compound	space group	case	functional	remark	average outward relaxation of the first-neighbor shell around the defect [Å]	maximum host-atom displacement Δr_max [Å]
Mg₃Cd₂HgS₆	Cm, #8	neutral vacant magnesium site (site 1 of 3), 36 atoms/cell	DFT-r2SCAN	-	0.073	0.117
Cs2Li2TiO4	P-1	neutral O vacancy (site 3 of 4), 36-atom cell	DFT-r2SCAN	-	0.140	0.189
YAlSn2	P4/mmm	neutral Al-on-Sn antisite, 32-atom cell	DFT-r2SCAN	-	-0.070	0.111
NbW2Mo5	I4/mmm	neutral Mo-on-Nb antisite, 32-atom cell	DFT-r2SCAN	-	-0.019	0.019
Y2Ge2Bi	P4/mbm	neutral Y vacancy, 30-atom cell	DFT-r2SCAN	-	0.004	0.060
Rb2CoSe2	Ibam	neutral Se vacancy, 30-atom cell	DFT-r2SCAN	not the ground state	0.505	0.523
Na2MgZrSe4	P2/m	neutral Zr vacancy, 32-atom cell	DFT-r2SCAN	-	0.043	0.135
Nb₂RhAu₂	Immm, #71	neutral niobium on the rhodium site, 35 atoms/cell	DFT-r2SCAN	-	0.056	0.074
Co2PtPdSi2	P4mm	neutral Si vacancy (next to 4 Co, 1 Pd and 4 Pt), 24-atom cell	DFT-PBEsol	-	-0.060	0.142
WMo₃S₂Te₆	Cm, #8	neutral vacant molybdenum site (site 3 of 3), 24 atoms/cell	r²SCAN+rVV10	-	0.001	0.525
YSc₅InN₇	Cm, #8	neutral vacant nitrogen site (site 7 of 7), 28 atoms/cell	DFT-r2SCAN	-	0.092	0.117
CoNiAl₆	R3m, #160	neutral vacant aluminum site (site 1 of 6), 32 atoms/cell	DFT-PBEsol	-	-0.030	0.085